## SrBi2Se4 in R-3m
r2SCAN+rVV10 results
mean phonon frequency (Sr): 122 cm-1
mean phonon frequency (Bi): 73 cm-1
mean phonon frequency (Se): 122 cm-1

## rubidium zinc phosphide RbZn₄P₃ in #123
r2SCAN meta-GGA results
mean phonon frequency (Rb): 66 cm-1
mean phonon frequency (Zn): 126 cm-1
mean phonon frequency (P): 248 cm-1

## copper nickel iron fluoride CuNiFeF₆ in #102
r2SCAN+U results
mean phonon frequency (Cu): 194 cm-1
mean phonon frequency (Ni): 232 cm-1
mean phonon frequency (Fe): 225 cm-1
mean phonon frequency (F): 284 cm-1

## BaCO3 in Pmmn
r2SCAN meta-GGA results
mean phonon frequency (Ba): 95 cm-1
mean phonon frequency (C): 1001 cm-1
mean phonon frequency (O): 479 cm-1

## ZnMnF4 in P21/c
r2SCAN+U results
mean phonon frequency (Zn): 188 cm-1
mean phonon frequency (Mn): 202 cm-1
mean phonon frequency (F): 274 cm-1

## Ag₂PO₄ in #139
r2SCAN meta-GGA results
mean phonon frequency: 374 cm-1
Debye temperature of the mean phonon frequency: 717 K
widest phonon gap: 338 cm-1
zero point energy: 69.5 meV/atom
isochoric specific heat at 298 K: 0.416 J/(g K)

## CuPt-ordered InGaP2 in R3m
r2SCAN meta-GGA results
mean phonon frequency (In): 129 cm-1
mean phonon frequency (Ga): 166 cm-1
mean phonon frequency (P): 303 cm-1

## AlSiSe in #166
r2SCAN+rVV10 results
mean phonon frequency (Al): 295 cm-1
mean phonon frequency (Si): 333 cm-1
mean phonon frequency (Se): 146 cm-1

## manganese titanium oxide Mn₂Ti₃O₈ in #12
r2SCAN+U results
mean phonon frequency (Mn): 173 cm-1
mean phonon frequency (Ti): 300 cm-1
mean phonon frequency (O): 437 cm-1

## Sr2NbWN5 in Cmc21
r2SCAN meta-GGA results
mean phonon frequency (Sr): 137 cm-1
mean phonon frequency (Nb): 226 cm-1
mean phonon frequency (W): 193 cm-1
mean phonon frequency (N): 500 cm-1

## GeP₃ (germanium triphosphide) in #166
r2SCAN+rVV10 results
mean phonon frequency (Ge): 148 cm-1
mean phonon frequency (P): 281 cm-1

## B6C in R-3m
r2SCAN meta-GGA results
mean phonon frequency (B): 717 cm-1
mean phonon frequency (C): 763 cm-1

## YSF (yttrium sulfide fluoride) in #166
r2SCAN meta-GGA results
mean phonon frequency (Y): 158 cm-1
mean phonon frequency (S): 234 cm-1
mean phonon frequency (F): 283 cm-1

## MgZnTeSe in R3m
r2SCAN+rVV10 results
mean phonon frequency (Mg): 240 cm-1
mean phonon frequency (Zn): 143 cm-1
mean phonon frequency (Te): 113 cm-1
mean phonon frequency (Se): 139 cm-1

## LaAuOTe in #67
r2SCAN meta-GGA results
mean phonon frequency (La): 126 cm-1
mean phonon frequency (Au): 66 cm-1
mean phonon frequency (O): 338 cm-1
mean phonon frequency (Te): 107 cm-1

## MgTiTeO6 in P-31c
r2SCAN meta-GGA results
mean phonon frequency (Mg): 246 cm-1
mean phonon frequency (Ti): 308 cm-1
mean phonon frequency (Te): 248 cm-1
mean phonon frequency (O): 476 cm-1

## cadmium zinc sulfide CdZnS₂ in #115
r2SCAN meta-GGA results
mean phonon frequency (Cd): 103 cm-1
mean phonon frequency (Zn): 143 cm-1
mean phonon frequency (S): 261 cm-1

## α-caesium molybdate
r2SCAN meta-GGA results
mean phonon frequency (Cs): 58 cm-1
mean phonon frequency (Mo): 283 cm-1
mean phonon frequency (O): 387 cm-1

## AgAlTeSe in #9
r2SCAN+rVV10 results
mean phonon frequency (Ag): 76 cm-1
mean phonon frequency (Al): 295 cm-1
mean phonon frequency (Te): 111 cm-1
mean phonon frequency (Se): 149 cm-1

## IrTe6Cl3 in R-3c
r2SCAN+rVV10 results
mean phonon frequency (Ir): 144 cm-1
mean phonon frequency (Te): 122 cm-1
mean phonon frequency (Cl): 119 cm-1

## radium nitride RaN₂ in #15
r2SCAN meta-GGA results
mean phonon frequency (Ra): 75 cm-1
mean phonon frequency (N): 461 cm-1

## Chevrel-phase Mo₃Se₄
r2SCAN meta-GGA results
mean phonon frequency (Mo): 187 cm-1
mean phonon frequency (Se): 155 cm-1

## scandium aluminum selenide ScAlSe₃ in #62
r2SCAN+rVV10 results
mean phonon frequency (Sc): 206 cm-1
mean phonon frequency (Al): 313 cm-1
mean phonon frequency (Se): 145 cm-1

## weberite-type Ag₂NiCrF₇
r2SCAN+U results
mean phonon frequency (Ag): 80 cm-1
mean phonon frequency (Ni): 233 cm-1
mean phonon frequency (Cr): 342 cm-1
mean phonon frequency (F): 292 cm-1

## scandium lead carbide Sc₃PbC in #221
r2SCAN meta-GGA results
mean phonon frequency (Sc): 216 cm-1
mean phonon frequency (Pb): 85 cm-1
mean phonon frequency (C): 489 cm-1

## CoMoTeO₆ in #18
r2SCAN+U+rVV10 results
mean phonon frequency (Co): 185 cm-1
mean phonon frequency (Mo): 283 cm-1
mean phonon frequency (Te): 184 cm-1
mean phonon frequency (O): 434 cm-1

## Al₂TeS₂ in #109
r2SCAN+rVV10 results
mean phonon frequency (Al): 311 cm-1
mean phonon frequency (Te): 93 cm-1
mean phonon frequency (S): 270 cm-1

## iron ruthenium telluride FeRuTe₄ in #10
r2SCAN meta-GGA results
mean phonon frequency (Fe): 234 cm-1
mean phonon frequency (Ru): 195 cm-1
mean phonon frequency (Te): 147 cm-1

## wolframite indium tantalate
r2SCAN meta-GGA results
mean phonon frequency (In): 174 cm-1
mean phonon frequency (Ta): 181 cm-1
mean phonon frequency (O): 460 cm-1

## MgV₂O₆ (magnesium metavanadate) in #12
r2SCAN meta-GGA results
mean phonon frequency (Mg): 259 cm-1
mean phonon frequency (V): 398 cm-1
mean phonon frequency (O): 446 cm-1

## silver copper gallium selenide AgCuGa₂Se₄ in #82
r2SCAN meta-GGA results
mean phonon frequency (Ag): 81 cm-1
mean phonon frequency (Cu): 110 cm-1
mean phonon frequency (Ga): 171 cm-1
mean phonon frequency (Se): 158 cm-1

## barium rhodium oxide BaRh₂O₆ in #162
r2SCAN meta-GGA results
mean phonon frequency: 346 cm-1
Debye temperature of the mean phonon frequency: 663 K
widest phonon gap: 0 cm-1
zero point energy: 64.3 meV/atom
isochoric specific heat at 298 K: 0.393 J/(g K)